Simulation summary

Calculations on AlH3 (R-3c) (at 20 GPa) with r2SCAN meta-GGA yield a hole mass (harmonic mean over directions) of 0.743 m_e. With rVV10, we obtain for monoclinic Pb2CdO2I2 (C2/m) a hole mass (harmonic mean over directions) of 1.175 m_e, a shear modulus (Hill average) of 15.50 GPa, a Young's modulus (Hill average) of 40.40 GPa and a Poisson's ratio (Hill average) of 0.303. With r2SCAN+D3(BJ), we obtain for C20H17ClN2O4 (P1) (at 2 GPa) (remark: doubtful) a hole mass (harmonic mean over directions) of 2.719 m_e. With DFT (PBEsol), we obtain for trigonal BeCd5Te6 (P3m1) (+1.2% equibiaxial strain in (11-20)) a hole mass (harmonic mean over directions) of 0.203 m_e, an energy relative to the unstrained cell of 1.873 meV/atom and a mean in-plane stress, positive in tension of 0.844 GPa. Calculations on trigonal BaAgAlF6 (P312) with DFT (PBEsol) (remark: doubtful) yield a hole mass (harmonic mean over directions) of 8.059 m_e. Calculations on B2PN (Pm) with r2SCAN+rVV10 yield a hole mass (harmonic mean over directions) of 1.244 m_e and an energy relative to the Amm2 order of 9.693 meV/atom. Calculations on tetragonal BeAg2F4 (I-42m) with DFT (PBEsol) (remark: doubtful) yield a hole mass (harmonic mean over directions) of 2.268 m_e. With DFT-LDA, we obtain for triclinic CdPb5S2Se4 (P1) (remark: doubtful) a hole mass (harmonic mean over directions) of 0.222 m_e. With DFT (PBEsol), we obtain for rhombohedral Al7P2As3Sb2 (R3m) (remark: doubtful: the gap is so narrow that the bands may be inverted) a hole mass (harmonic mean over directions) of 0.291 m_e. With SOGGA, we obtain for monoclinic CdBH5 (C2/c) (-1% equibiaxial strain in (001)) a hole mass (harmonic mean over directions) of 0.794 m_e, an energy relative to the unstrained cell of 0.372 meV/atom and a mean in-plane stress, positive in tension of -0.395 GPa. With r2SCAN+D3(BJ), we obtain for PF3 (P63) (remark: doubtful) a hole mass (harmonic mean over directions) of 7.248 m_e. Calculations on rhombohedral Sr2BiSbO6 (R-3) with r2SCAN meta-GGA yield a hole mass (harmonic mean over directions) of 1.050 m_e and a median energy of the optical transitions of 7.531 eV. With rev-vdW-DF2, we obtain for monoclinic ordered WTe1.75Se0.25 (Cm) (remark: doubtful) a hole mass (harmonic mean over directions) of 1.441 m_e. With r2SCAN+D3(BJ), we obtain for orthorhombic SiSe2 (Ibam) (remark: doubtful: it relaxed to a cell whose proportions differ from the given one's by over 8%) a hole mass (harmonic mean over directions) of 1.301 m_e. With r2SCAN meta-GGA, we obtain for orthorhombic Mg3P2O8 (Cmce) (remark: doubtful) a hole mass (harmonic mean over directions) of 2.700 m_e. Calculations on MoO3-II (P21/m) with DFT-LDA (remark: doubtful) yield a hole mass (harmonic mean over directions) of 1.712 m_e. With DFT (PBEsol), we obtain for monoclinic ZnSb2O6 (C2/m) (under 20 GPa) (remark: doubtful) a hole mass (harmonic mean over directions) of 1.132 m_e. Calculations on CsKInBi (R3m) (at 2 GPa) with AK13 yield a hole mass (harmonic mean over directions) of 1.017 m_e. Calculations on monoclinic ordered K2PtTe1.5Se0.5 (Cm) (+1.6% equibiaxial strain in (100)) with GLLB-SC yield a hole mass (harmonic mean over directions) of 0.515 m_e. Calculations on tetragonal CaSi4O4 (I41/amd) with r2SCAN meta-GGA yield a hole mass (harmonic mean over directions) of 0.930 m_e. With r2SCAN meta-GGA, we obtain for SrZnAsH (R-3m) a hole mass (harmonic mean over directions) of 0.215 m_e. Calculations on bismuthinite (Bi2S3) (Pnma) (-1% uniaxial strain along [001]) with rev-vdW-DF2 yield a hole mass (harmonic mean over directions) of 1.196 m_e, an energy relative to the unstrained cell of 0.462 meV/atom and a uniaxial stress, positive in tension of -0.560 GPa. Calculations on massicot (PbO) (+2.4% equibiaxial strain in (100)) with rev-vdW-DF2 yield a hole mass (harmonic mean over directions) of 2.214 m_e, an energy relative to the unstrained cell of 5.424 meV/atom and a mean in-plane stress, positive in tension of 1.941 GPa. With optB86b-vdW, we obtain for monoclinic PbCd2SSe2 (Cm) (remark: doubtful) a hole mass (harmonic mean over directions) of 0.946 m_e.